Calculated properties

[r²SCAN] boron interstitial at the coincident-site interface joining IrAl(110) to the O-terminated α-quartz-type SiO₂(0001) face, most stable site, one solute atom per 1.27 nm², matched at 10:6 surface cells, rotated by 0°, SiO2 strained by 1.4% and -0.6% (remark: an idealized interface, with no sites tried inside the SiO2; the partner has distorted; the host has moments that may be an artifact): closest B-O separation at the solute atom = 1.33 Å, Bader charge of the B solute = 1.16 e, Voronoi volume VV of solute B = 13.1 Å3